Compound; Space group; System; Functional; Calculated band gap [eV]
orthorhombic AlNO2Zn2; Cmc21; (100) surface plane, 9.5 Å thick; TM; 1.98
ZrTa3Ga2; Fmm2; -; HSE06; 0.00